First-principles data

BaCu<sub>2</sub>SnSe<sub>4</sub> (space group Ama2, #40), for T = 300 K | r2SCAN+rVV10 | percentage ratio of third-order to harmonic forces under classical thermal sampling: 24 | percentage of the inverse lifetime of heat-carrying phonons due to four-phonon collisions: 8 | wave-like tunneling share of κ<sub>L</sub> in percent: 12
Ruddlesden–Popper Ba<sub>3</sub>Sn<sub>2</sub>O<sub>7</sub>, for T = 600 K | r2SCAN | percentage ratio of third-order to harmonic forces under classical thermal sampling: 22 | percentage of the inverse lifetime of heat-carrying phonons due to four-phonon collisions: 15 | wave-like tunneling share of κ<sub>L</sub> in percent: 15
alpha-HfNBr, for T = 300 K | r2SCAN+rVV10 | percentage ratio of third-order to harmonic forces under classical thermal sampling: 13 | percentage of the inverse lifetime of heat-carrying phonons due to four-phonon collisions: 17 | wave-like tunneling share of κ<sub>L</sub> in percent: 1
Ba2Nb2O7 (space group Cmc21), at 600 K | r2SCAN | percentage ratio of third-order to harmonic forces under classical thermal sampling: 21 | percentage of the inverse lifetime of heat-carrying phonons due to four-phonon collisions: 17 | wave-like tunneling share of κ<sub>L</sub> in percent: 46